- beta-silicon nitride in #176, point defect Au(Si), charge 0, spin 1/2, about C1 symmetry, nucleus: N with 3 Si at 1.78 to 1.81 Å, 3.15 Å from the atom with the most spin: r2SCAN on HSE06 geometries (remark: the ground state is unsure) e²Qq/h (¹⁴N) -1.14 MHz, local spin population from Voronoi analysis 0.024 electrons